Calculated properties

Calculations on beta-Cr₂N (+3% uniaxial strain along [1-100], other dimensions held) with r2SCAN yield an average nearest-neighbor distance of 1.929 Å, a minimum first-shell coordination distance d_min of Cr of 1.920 Å and a maximum first-shell bond length around chromium of 1.966 Å.
With r2SCAN, we obtain for HfAu₅ in Cmmm, #65 (on the lattice of HfRh5) an average nearest-neighbor distance of 2.735 Å and an average Au-site bond length (12 nearest neighbors) of 2.747 Å.
Calculations on Ga₄TeSe₅ in C2, #5 (on the lattice of Sc4TeSe5) with PBEsol yield an average nearest-neighbor distance of 2.597 Å and an average Ga-site bond length (6 nearest neighbors) of 2.729 Å.
Calculations on V2Te in C2/m (on the lattice of Ti2Te) with PBEsol (remark: doubtful: a control may not isolate what it is meant to, or may not be quite as described) yield an average nearest-neighbor distance of 2.553 Å and a mean first-shell distance at the V site of 2.810 Å.
Calculations on TaNbB₃ in Amm2, #38 (+1.5% uniaxial strain along [010], other dimensions held) with r2SCAN yield an average nearest-neighbor distance of 2.053 Å, a minimum first-shell coordination distance d_min of Nb of 2.379 Å and a maximum first-shell bond length around niobium of 2.559 Å.
With HSE06, we obtain for Cs₂InBiI₆ in Fm-3m, #225 (+3% biaxial strain in the (111) plane, other dimensions held) an average nearest-neighbor distance of 3.347 Å, a minimum first-shell coordination distance d_min of Bi of 3.093 Å and a maximum first-shell bond length around bismuth of 3.093 Å.
With PBEsol, we obtain for a free-standing 2D crystal of VPtSe₂Te₂ an average nearest-neighbor distance of 2.515 Å, a vertical height h between the lowest and highest atoms of 3.563 Å, an a-axis lattice constant of 3.605 Å, a length of lattice vector b of 6.006 Å and an average V-site bond length (8 nearest neighbors) of 2.692 Å.
Calculations on Hf₅Se₄ in I4/m, #87 (on the lattice of Hf5Te4) with r2SCAN yield an average nearest-neighbor distance of 2.790 Å and an average Se-site bond length (6 nearest neighbors) of 2.849 Å.
With r2SCAN, we obtain for AgCu₂GaS₄ in Pmn2₁, #31 (-3% uniaxial strain along [001], other dimensions held) an average nearest-neighbor distance of 2.265 Å, a minimum first-shell coordination distance d_min of Ga of 2.265 Å and a maximum first-shell bond length around gallium of 2.283 Å.
Calculations on chalcopyrite CuBSe₂ (+1% biaxial strain in the (100) plane, other dimensions held) with HSE06 yield an average nearest-neighbor distance of 2.173 Å, a minimum first-shell coordination distance d_min of B of 2.089 Å and a maximum first-shell bond length around boron of 2.092 Å.
With PBEsol, we obtain for Hg₃SeTe₂ in I-4m2, #119 (+1.2% shear strain between [100] and [001]) an average nearest-neighbor distance of 2.750 Å, a minimum first-shell coordination distance d_min of Te of 2.806 Å and a maximum first-shell bond length around tellurium of 2.815 Å.
Calculations on SbI3 in P-31m (on the lattice of RuI3) with r2SCAN+rVV10 yield an average nearest-neighbor distance of 2.936 Å and an average Sb-site bond length (6 nearest neighbors) of 2.936 Å.
With r2SCAN, we obtain for ZrTi₂VC₄ in C2/m, #12 (-3.6% biaxial strain in the (001) plane, other dimensions held) an average nearest-neighbor distance of 2.097 Å, a minimum first-shell coordination distance d_min of C of 2.081 Å and a maximum first-shell bond length around carbon of 2.262 Å.
Calculations on WNi₅Al₄ in P4/mmm, #123 (+3% biaxial strain in the (001) plane, other dimensions held) with r2SCAN yield an average nearest-neighbor distance of 2.528 Å, a minimum first-shell coordination distance d_min of W of 2.668 Å and a maximum first-shell bond length around tungsten of 2.881 Å.
With r2SCAN, we obtain for La₄Au₃Cu in Pmm2, #25 (on the lattice of La4Ir3Cu) an average nearest-neighbor distance of 2.936 Å and a mean first-shell distance at the Au site of 3.029 Å.
With r2SCAN, we obtain for VRh in Pmma, #51 (on the lattice of TaRh) an average nearest-neighbor distance of 2.741 Å and an average V-site bond length (12 nearest neighbors) of 2.810 Å.
Calculations on NaBaLaBr₆ in P3, #143 (+1% biaxial strain in the (0001) plane, other dimensions held) with HSE06 yield an average nearest-neighbor distance of 3.152 Å, a minimum first-shell coordination distance d_min of La of 3.135 Å and a maximum first-shell bond length around lanthanum of 3.199 Å.
With r2SCAN, we obtain for Sc₅AsBi₄ in Immm, #71 (on the lattice of Sc5SbBi4) an average nearest-neighbor distance of 2.947 Å and an average As-site bond length (6 nearest neighbors) of 2.884 Å.
Calculations on Hg3Cd2Te5 in R-3m (on the lattice of Hg3Zn2Te5) with PBEsol yield an average nearest-neighbor distance of 2.929 Å and an average Cd-site bond length (6 nearest neighbors) of 2.923 Å.
Calculations on AlSbSe in P2₁/m, #11 (on the lattice of AlAsSe) with r2SCAN+D3(BJ) yield an average nearest-neighbor distance of 2.475 Å and an average Sb-site bond length (3 nearest neighbors) of 2.750 Å.
Calculations on PbLi₄P₂ in Cmmm, #65 (on the lattice of CaLi4P2) with r2SCAN+D3(BJ) yield an average nearest-neighbor distance of 2.473 Å and an average Pb-site bond length (16 nearest neighbors) of 3.132 Å.
With r2SCAN, we obtain for NbV₂W₉ in Immm, #71 (+3.6% shear strain between [010] and [001]) an average nearest-neighbor distance of 2.661 Å, a minimum first-shell coordination distance d_min of W of 2.643 Å and a maximum first-shell bond length around tungsten of 3.209 Å.
With r2SCAN, we obtain for TiSi₂O₆ in C2, #5 (+1.8% shear strain between [001] and [010]) an average nearest-neighbor distance of 1.640 Å, a minimum first-shell coordination distance d_min of Si of 1.616 Å and a maximum first-shell bond length around silicon of 1.624 Å.
Calculations on Ru₄Pd₄Ni in I4/mmm, #139 (+3% uniaxial strain along [001], other dimensions held) with r2SCAN yield an average nearest-neighbor distance of 2.625 Å, a minimum first-shell coordination distance d_min of Ni of 2.725 Å and a maximum first-shell bond length around nickel of 2.816 Å.